PET-MAD-S 1.6 (machine-learned potential) predicts that Y at the Sc position in ScCuZrSe4 (Imma) (sublattice concentration 1/4) has a substitution energy E_sub of -0.41 eV.
PBEsol predicts that Ge substituting for Si (4-fold site) in Co3Si7 (Im-3m) (1 in 28) has a substitution energy E_sub of 0.40 eV.
SOGGA gives Sn at the Ga position in LaRh2GaGe (I4mm) (sublattice concentration 1/5) (remark: doubtful: it includes the strain energy of another functional's geometry) a substitution energy E_sub of 0.33 eV.
r2SCAN+D3(BJ) gives F at the O position (3-fold site) in K2Li2RhO4 (C2/m) (sublattice concentration 1/16) (remark: doubtful: it includes the strain energy of another functional's geometry) a substitution energy E_sub of -1.46 eV.
r2SCAN predicts that Sn at the Al position in YPt2Al3 (P-3m1) (sublattice concentration 1/27) has a substitution energy E_sub of 1.12 eV.
SCAN+rVV10 predicts that Y substituting for Zr in ZrTa2SiC4 (P3m1) (1 in 4) (remark: doubtful: it includes the strain energy of another functional's geometry) has a substitution energy E_sub of 0.65 eV.
r2SCAN+SOC gives Bi at the Sn position (site 4 of 5) in ordered Sn0.4375Ge0.125Si0.4375 (P2) (sublattice concentration 1/14) (remark: doubtful: it includes the strain energy of another functional's geometry) a substitution energy E_sub of 1.28 eV.
r2SCAN+D3(BJ) predicts that Zr at the Lu position in lutetium polonide (Fm-3m) (sublattice concentration 1/16) has a substitution energy E_sub of 1.18 eV.
PBEsol gives Sn substituting for Al in Rh3CuAl2 (P4/mmm) (1 in 8) a substitution energy E_sub of 1.33 eV.
r2SCAN gives Sn at the Mg position in hexagonal magnesium diboride (sublattice concentration 1/24) a substitution energy E_sub of 2.47 eV.
N12 predicts that Re at the Cu position in CuBS2 (I-42d) (sublattice concentration 1/8) (remark: doubtful: it includes the strain energy of another functional's geometry) has a substitution energy E_sub of 4.34 eV.
PET-OMat-S (machine-learned potential) predicts that Pb at the B position in CuBO2 (I-42d) (sublattice concentration 1/10) has a substitution energy E_sub of 4.81 eV.